Computed values

When strontium cobalt iron oxide (Sr5Co2Fe2O11) (Immm, No. 71) is calculated with r²SCAN+U, the max. atomic moment is 3.72 μB, the magnetization is 0.00 T and the E(lowest non-FM order) − E(FM) is -259.4 meV per magnetic atom.

When sodium thallium iron oxide (NaTlFe2O6) (Pmn2_1, No. 31) is calculated with r²SCAN+U, the max. atomic moment is 3.72 μB, the magnetization is 0.88 T, the absolute value of the spin polarization at E_F is 100 % and the E(lowest non-FM order) − E(FM) is 9 meV per magnetic atom.

When NaMnF3 (Pnma) is calculated with DFT-HSE06, the max. atomic moment is 4.26 μB, the magnetization is 0.00 T and the E(lowest non-FM order) − E(FM) is -25 meV per magnetic atom.

When the Ni-Pt-Cu compound NiPt5Cu4 (P4_2, No. 77) is calculated with DFT-PBE, the max. atomic moment is 0.59 μB, the magnetization is 0.09 T, the absolute value of the spin polarization at E_F is 34 % and the E(lowest non-FM order) − E(FM) is 8 meV per magnetic atom.